## clean (10-10) facet of Ru, reaction [C6H6N]* + MoCl5 → Cl* + [C6H6N]MoCl4* at a full inhibitor layer of aniline (bound by aniline → C6H6N* + ½ H2; 3.3 per nm²), 10 Pa gas pressure, 0.92 nm² cell
transition-state theory on rev-vdW-DF2//r2SCAN+rVV10 results
remark: not checked against measurements; each molecule is taken to wait as the bound ion; its electronic state is in doubt; r2SCAN+rVV10's magnetism here may be an artefact; the adsorbed precursor is ionized, so this holds only at about one per cell; the product can fall back, so it assumes a further step that takes 1 s; with estimated vibrations
log10 of net reaction events per site per second at 250 °C, disregarding competing reactions: -4.6
log10 of net reaction events per site per second at 400 °C, disregarding competing reactions: -5.4
log10 of net reaction events per site per second at 550 °C, disregarding competing reactions: -7.1

## clean (110) facet of W, reaction C8H10N* + H2O → PhNMe2 + OH* at a full inhibitor layer of N,N-dimethylaniline (bound by PhNMe2 → C8H10N* + ½ H2; 2.0 per nm²), 10 Pa gas pressure, 1.48 nm² cell
transition-state theory on rev-vdW-DF2//r2SCAN+rVV10 results
remark: r2SCAN+rVV10 missed its lab check on layers' densities and losses; a higher saddle may lie on the way; a lower path may exist
Ea(from adsorbed state, 250 °C) in the Arrhenius rate law: 1.27 eV
log10(k/s⁻¹) from the adsorbed state at 250 °C: -2.3
log10 of the backward rate constant (s⁻¹) at 250 °C: 2.8
log10 of the probability of reaction per gas-surface collision at 250 °C: -14.8

## amorphous SiO2 with 4.1 OH per nm², reaction O-H* + Ru(EtCp)2 → O-Ru(EtCp)* + EtCpH (Ru(EtCp)2 = bis(ethylcyclopentadienyl)ruthenium) at a full inhibitor layer of acetylacetone (enol) (bound by Hacac → C5H7O2* + H*; 0.7 per nm²), 1.45 nm² cell, gas at 10 Pa
transition-state theory on optB88-vdW//r2SCAN+rVV10 results
remark: not checked against measurements; one patch of a glass that a learned potential made; the slab has a lower form; with estimated vibrations
log10 k in s⁻¹ for the product desorption step at 250 °C: 0.4
log10 of the probability of reaction per gas-surface collision at 250 °C: -13.8

## amorphous HfO2 with 6.7 F per nm², reaction F* + Hf(NEtMe)4 → NEtMe* + HfF(NEtMe)3 (Hf(NEtMe)4 = tetrakis(ethylmethylamido)hafnium), 1.19 nm² cell, gas at 10 Pa
transition-state theory on ωB97M-V//r2SCAN+rVV10 results
remark: not checked against measurements; one patch of a glass that a learned potential made; the slab has a lower form
EA (Arrhenius) for volatile product desorption at 250 °C: 2.18 eV
log10 k in s⁻¹ for the product desorption step at 250 °C: 1.4

## amorphous Al2O3 with 7.2 OH per nm², reaction O-H* + MoO2Cl2 → O-MoO2Cl* + HCl at a full inhibitor layer of (dimethylamino)dimethyl(octyl)silane (bound by SiMe2(nOct)(NMe2) + H* → SiC10H23* + C2H7N; 2.7 per nm²), less one molecule per cell,, 1.11 nm² cell, gas at 10 Pa
transition-state theory on r2SCAN+rVV10 results
remark: not checked against measurements; from a constrained structure, not a true saddle; one patch of a glass that a learned potential made; the separated products may be too high; the slab has a lower form; the top may be a constrained point on the way into the layer; with estimated vibrations
log10 of net reaction events per site per second at 250 °C, disregarding competing reactions: 1.8
log10 of net reaction events per site per second at 400 °C, disregarding competing reactions: 1.2
log10 of net reaction events per site per second at 550 °C, disregarding competing reactions: 0.6

## a-MoO3 with 4.1 OH/nm² (Mo native oxide model), reaction O-H* + Ru(EtCp)2 → O-Ru(EtCp)* + EtCpH (Ru(EtCp)2 = bis(ethylcyclopentadienyl)ruthenium) at a full inhibitor layer of bis(dimethylamino)dimethylsilane (bound by SiMe2(NMe2)2 + H* → SiC4H12N* + C2H7N; 2.0 per nm²), 1.46 nm² periodic slab model
r2SCAN+rVV10 results
remark: not checked against measurements; a structure isn't fully relaxed; one patch of a glass that a learned potential made
reaction energy to the fully separated products, referenced to the separated reactants: 0.95 eV

## β-Si3N4(0001) with 6.0 OH and 6.0 NH per nm², carrying the product of Ru(chd)(CO)3 → Ru(chd)(CO)2* + CO, reaction Ru(chd)(CO)2* + H2 → Ru(chd)(CO)(H2)* + CO, 10 Pa gas pressure, 1.50 nm² cell
transition-state theory on optB88-vdW//r2SCAN+rVV10 results
remark: not checked against measurements; the reference surface relaxed to a lower form; the slab has a lower form; with estimated vibrations
log10 of net reaction events per site per second at 150 °C, disregarding competing reactions: -16.3
log10 of net reaction events per site per second at 250 °C, disregarding competing reactions: -12.6
log10 of net reaction events per site per second at 350 °C, disregarding competing reactions: -10.1
log10 of net reaction events per site per second at 450 °C, disregarding competing reactions: -8.2

## bare (100) face of TiN, reaction [C2H5O]* + Ru(chd)(CO)3 → [C2H5O]Ru(chd)(CO)2* + CO (Ru(chd)(CO)3 = tricarbonyl(1,3-cyclohexadiene)ruthenium) at a full inhibitor layer of ethanol (bound by EtOH → C2H5O* + ½ H2; 6.7 per nm²), 10 Pa gas pressure, 1.78 nm² cell
transition-state theory on r2SCAN+rVV10 results
remark: not checked against measurements; from a constrained structure, not a true saddle; its electronic state is in doubt; the final products' energy is unknown; with estimated vibrations
log10 of net reaction events per site per second at 150 °C, disregarding competing reactions: -62.6
log10 of net reaction events per site per second at 250 °C, disregarding competing reactions: -51.0
log10 of net reaction events per site per second at 350 °C, disregarding competing reactions: -43.1